Simulation summary

[r2SCAN] CaCuAsO4 (space group Imma): band gap pressure coefficient = -15.7 meV/GPa, theoretical band-gap deformation potential dE_g/d ln V = 1.28 eV, theoretical dE_g^dir/d ln V = 1.28 eV, bulk modulus B = 81.5 GPa
[r2SCAN] Rb2KInF6 (space group I4/m): band gap pressure coefficient = 79.1 meV/GPa, theoretical band-gap deformation potential dE_g/d ln V = -2.92 eV, theoretical dE_g^dir/d ln V = -4.30 eV, bulk modulus B = 36.9 GPa
[r2SCAN+rVV10] BaAg2SnTe3Se (space group P1): band gap pressure coefficient = -90.5 meV/GPa, theoretical band-gap deformation potential dE_g/d ln V = 2.60 eV, theoretical dE_g^dir/d ln V = 2.60 eV, bulk modulus B = 28.7 GPa
[r2SCAN] Ca2SiO3Cl2 (space group I4/m): band gap pressure coefficient = 61.5 meV/GPa, theoretical band-gap deformation potential dE_g/d ln V = -4.19 eV, theoretical dE_g^dir/d ln V = -4.65 eV, bulk modulus B = 68.2 GPa
[r2SCAN] AgAuF7 (space group Pnma): band gap pressure coefficient = 21.3 meV/GPa, theoretical band-gap deformation potential dE_g/d ln V = -0.57 eV, theoretical dE_g^dir/d ln V = -0.80 eV, relative change in magnetic moment per unit volumetric strain, (dM/M)/(dV/V) = -0.73, bulk modulus B = 26.9 GPa
[r2SCAN+rVV10] Nb3Se5Cl7 (space group P21/m): band gap pressure coefficient = -75.6 meV/GPa, theoretical band-gap deformation potential dE_g/d ln V = 1.25 eV, theoretical dE_g^dir/d ln V = 0.85 eV, bulk modulus B = 16.6 GPa
[r2SCAN] Ca5SeS4 (space group C2/m): band gap pressure coefficient = -40.1 meV/GPa, theoretical band-gap deformation potential dE_g/d ln V = 2.37 eV, theoretical dE_g^dir/d ln V = 1.48 eV, bulk modulus B = 59.3 GPa
[r2SCAN+U] Ni(VO)2(PO4)2 (space group P21/c): band gap pressure coefficient = -21.2 meV/GPa, theoretical band-gap deformation potential dE_g/d ln V = 2.19 eV, theoretical dE_g^dir/d ln V = 2.14 eV, relative change in magnetic moment per unit volumetric strain, (dM/M)/(dV/V) = 0.15, bulk modulus B = 103 GPa
[r2SCAN] NaBaBO3 (space group C2/m): band gap pressure coefficient = 71.9 meV/GPa, theoretical band-gap deformation potential dE_g/d ln V = -5.02 eV, theoretical dE_g^dir/d ln V = -5.02 eV, bulk modulus B = 69.8 GPa
[r2SCAN+rVV10] YAuSnSeS2 (space group Cmcm): band gap pressure coefficient = -133 meV/GPa, theoretical band-gap deformation potential dE_g/d ln V = 5.96 eV, theoretical dE_g^dir/d ln V = 3.33 eV, bulk modulus B = 44.9 GPa
[r2SCAN+rVV10] Bi4Te5S (space group Cm): band gap pressure coefficient = -145 meV/GPa, theoretical band-gap deformation potential dE_g/d ln V = 3.87 eV, theoretical dE_g^dir/d ln V = 3.87 eV, bulk modulus B = 26.6 GPa
[r2SCAN] Sr2Ag(PO4)2 (space group C2/m): band gap pressure coefficient = 4.9 meV/GPa, theoretical band-gap deformation potential dE_g/d ln V = -0.34 eV, theoretical dE_g^dir/d ln V = -0.56 eV, relative change in magnetic moment per unit volumetric strain, (dM/M)/(dV/V) = 0.11, bulk modulus B = 68.4 GPa